Calculated properties

| crystal | symmetry | system | method | remark | surface energy [J/m²] |
|---|---|---|---|---|---|
| hexagonal MoP(112̄0) surface | - | 4.8 Å slab | PBEsol | - | 2.6 |
| orthorhombic ThWB₄(010) surface | Cmmm, No. 65 | 14.4 Å slab | r²SCAN+SOC | doubtful: it includes the strain energy of another functional's geometry | 2.3 |